Computed values

formula; symmetry; case; theory; remark; result
VSnS4; No. 164; +2% axial strain along [1-100] at fixed cross-section; PBE+D3(BJ); -; net magnetic moment μ 0.2 μB per atom
Mg5Cd3S8; No. 81; -; SevenNet-0 (machine-learned potential); -; formation energy from the elements -1.1 eV per atom
In2AlN3; No. 146; -; DFT (PBEsol); -; directional harmonic mean hole mass ⟨1/m_h*⟩⁻¹ 0.300 m_e
LuAl2GaO6; No. 146; in the unit cell of ScAl2GaO6; DFT (PBEsol); -; calculated band gap E_g 4.2 eV
Ag3Li3Sn2; No. 25; in the unit cell of Ag3Zn3Sn2; PBE+SOC; doubtful; N(E) within ~0.2 eV of E_F 0.346 states/eV per atom
CdZnTe2; No. 160; +2% uniaxial deformation along [11-20]; MACE-MPA-0 (machine-learned potential); -; atomic volume 33 Å³/atom
IrNi3Si4; R3; -; MACE-MPA-0 (machine-learned potential); -; atomic volume 12 Å³/atom
TaCrN2; No. 44; -; DFT (PBEsol); -; atomic volume 9 Å³/atom
NbReS3Se; P3m1; -; rev-vdW-DF2; doubtful: it includes the strain energy of another functional's geometry; formation energy from the elements -0.7 eV per atom
GeTiO4; No. 115; -; DFT (PBEsol); -; electron effective mass 0.36 m_e
Pt3Cd; Pm-3m; -; r2SCAN meta-GGA; -; "elastic stiffness c44 76.89 GPa; isotropic Poisson ratio (VRH) 0.376; speed of sound (longitudinal, polycrystalline) 4.011 km/s; shear sound speed (polycrystalline) 1.791 km/s; Debye temperature from elastic wave velocities 238.1 K"
ZrCrN2; P4/mmm; -; MACE-MPA-0 (machine-learned potential); without LO-TO splitting; maximum zone-center phonon frequency (no LO-TO splitting) 485 cm⁻¹